We ran ωB97X-D3(BJ) on the gas-phase formation of IrH₂F₄ and BH₂F from IrHF₅ and BH₃ via ligand exchange (remark: a species has a lower, rearranged form) and found that its Ir-H bond length in the first product (bond formed by the reaction) is 1.54 Å, its MBO of the newly formed Ir–H bond in product 1 is 0.81 and its Hirshfeld charge of Ir in the first product is 0.66 e.